Calculated properties

Crystal; Space group; Case; Functional; Remark; Result
monoclinic AlB5N6; Cm; C atom occupying a N lattice site (site 3 of 6), 1 in every 24 substituted; SevenNet-l3i5 (machine-learned potential); -; substitution energy 2.89 eV
monoclinic Ti3SeS2; Cm; Hf atom occupying a Ti lattice site (next to 3 S and 3 Se), 1 in every 18 substituted; r²SCAN; doubtful: it includes the strain energy of another functional's geometry; substitution energy 0.11 eV
tetragonal Fe-Ag compound FeAg; P4/mmm; -; GGA-PBEsol; -; "directionally averaged resistivity–mean free path product 7.337 10⁻¹⁶ Ω m²; ab-plane ρ × λ 6.923 10⁻¹⁶ Ω m²; c-axis resistivity–mean free path product 8.333 10⁻¹⁶ Ω m²"
tungstenite (WS2); P63/mmc; neutral W vacancy, 24-atom supercell, S-rich conditions; optB88-vdW; -; energy of formation 2.89 eV